Computed values

We ran r²SCAN on Li6Au3In (P2_1/m, No. 11) and found that its density is 7.72 g/cm³, its energy above competing phases is 25 meV/atom, its cohesive energy is 2.67 eV/atom and its states at Fermi level is 0.24 per eV per atom. When HgSiN2 (Pna2_1, No. 33) is calculated with r²SCAN, the density is 8.71 g/cm³, the energy above competing phases is 414 meV/atom and the cohesive energy is 4.01 eV/atom. We ran r²SCAN on AcMg (Pm-3m) and found that its density is 5.92 g/cm³, its energy above competing phases is 9 meV/atom, its cohesive energy is 2.72 eV/atom and its states at Fermi level is 1.00 per eV per atom. When Ca3AlSb3 (Pnma) is calculated with r2SCAN+rVV10, the density is 4.15 g/cm³, the energy above competing phases is -12 meV/atom and the cohesive energy is 3.70 eV/atom. Measurements on it find a density of 4.14 g/cm³ (theoretical density from unit cell). We ran r²SCAN on YHf4N4 (I4/m, No. 87) and found that its density is 11.75 g/cm³, its energy above competing phases is 81 meV/atom, its cohesive energy is 7.11 eV/atom and its states at Fermi level is 0.28 per eV per atom. When Th3Al4 (Immm) is calculated with r²SCAN, the density is 7.44 g/cm³, the energy above competing phases is 15 meV/atom, the cohesive energy is 5.01 eV/atom and the states at Fermi level is 0.49 per eV per atom. We ran r2SCAN+rVV10 on PbLa2O2 (I4/mmm, No. 139) and found that its density is 7.18 g/cm³, its energy above competing phases is -37 meV/atom, its cohesive energy is 6.24 eV/atom and its states at Fermi level is 0.31 per eV per atom. We ran r²SCAN on Zr2GeTe (P6_3/mmc, No. 194) and found that its density is 7.00 g/cm³, its energy above competing phases is -22 meV/atom, its cohesive energy is 5.40 eV/atom and its states at Fermi level is 0.29 per eV per atom. When BaNbS3 (Pm-3m, No. 221) is calculated with r²SCAN, the density is 4.67 g/cm³, the energy above competing phases is 59 meV/atom, the cohesive energy is 5.17 eV/atom and the states at Fermi level is 0.28 per eV per atom. When Ga3AlSb4 (P-43m) is calculated with r2SCAN+rVV10, the density is 5.24 g/cm³, the energy above competing phases is 2 meV/atom and the cohesive energy is 3.21 eV/atom. We ran optB88-vdW on Nb5Al2C3 (R-3m) and found that its density is 6.57 g/cm³, its energy above competing phases is -1 meV/atom and its states at Fermi level is 0.35 per eV per atom. We ran r²SCAN on Cu2ZnSiSeS3 (P1, No. 1) and found that its density is 4.40 g/cm³, its energy above competing phases is 5 meV/atom and its cohesive energy is 3.79 eV/atom. We ran r²SCAN on Ti3CrAl2 (P-3m1) and found that its density is 4.37 g/cm³, its energy above competing phases is 54 meV/atom and its cohesive energy is 4.40 eV/atom. When KTbO2 (P6_3/mmc, No. 194) is calculated with r2SCAN+rVV10, the density is 5.96 g/cm³ and the energy above competing phases is -156 meV/atom. In the lab, KTbO2 (α-NaFeO2 type, R-3m) shows a density of 5.84 g/cm³ (X-ray density). When Pr2NdSi4 (Immm, No. 71) is calculated with rev-vdW-DF2, the density is 5.66 g/cm³, the energy above competing phases is 10 meV/atom and the states at Fermi level is 0.44 per eV per atom. We ran r2SCAN+rVV10 on LiZr3In4 (P4/mmm, No. 123) and found that its density is 7.43 g/cm³, its energy above competing phases is 4 meV/atom, its cohesive energy is 4.20 eV/atom and its states at Fermi level is 0.49 per eV per atom. We ran r²SCAN on La2Al3Sn (Pmm2, No. 25) and found that its density is 5.03 g/cm³, its energy above competing phases is 0 meV/atom, its cohesive energy is 4.28 eV/atom and its states at Fermi level is 0.41 per eV per atom. We ran r²SCAN on ErNi2Si2 (I4/mmm, No. 139) and found that its density is 7.81 g/cm³, its energy above competing phases is -57 meV/atom and its states at Fermi level is 0.61 per eV per atom. We ran r²SCAN on lanthanum gallium garnet (Ia-3d, No. 230) and found that its density is 6.26 g/cm³, its energy above competing phases is -1 meV/atom and its cohesive energy is 5.75 eV/atom. We ran r2SCAN+rVV10 on ordered Cs0.75K0.25S (Immm, No. 71) and found that its density is 3.21 g/cm³, its energy above competing phases is 59 meV/atom and its cohesive energy is 3.04 eV/atom. We ran r2SCAN+rVV10 on ordered InSe0.5S0.5 (P-6m2, No. 187) and found that its density is 5.07 g/cm³, its energy above competing phases is 13 meV/atom and its cohesive energy is 3.44 eV/atom. When ScAs5O14 (Pnma) is calculated with r²SCAN, the density is 3.92 g/cm³, the energy above competing phases is 87 meV/atom and the cohesive energy is 4.41 eV/atom. We ran r²SCAN on YMgZn2 (Fm-3m) and found that its density is 5.19 g/cm³, its energy above competing phases is -23 meV/atom, its cohesive energy is 2.56 eV/atom and its states at Fermi level is 0.31 per eV per atom. We ran r²SCAN on Bi2Si3O9 (P6_3/m, No. 176) and found that its density is 5.56 g/cm³, its energy above competing phases is 3 meV/atom and its cohesive energy is 5.60 eV/atom.